Simulation summary

monoclinic magnesium nickel indium nitride (MgNi8In3N2) (P2/m), (001) face by r2SCAN meta-GGA (remark: on (001), C next to Ni, O to Mg and Ni) → barrier to splitting adsorbed CO2 in r2SCAN 0.38 eV
Pd16B3 (C2/c), (310) surface by r2SCAN meta-GGA (remark: on (310), C next to Pd, O to B) → barrier to splitting adsorbed CO2 in r2SCAN 0.10 eV
monoclinic strontium lanthanum platinum phosphide (SrLaPt6P2) (P2/m), (112) face by r2SCAN meta-GGA (remark: on (112), C next to Pt, O to La and Pt) → barrier to splitting adsorbed CO2 in r2SCAN 1.13 eV, barrier to splitting gaseous CO2 in r2SCAN 0.47 eV, transition-state energy for splitting CO2 in r2SCAN 0.47 eV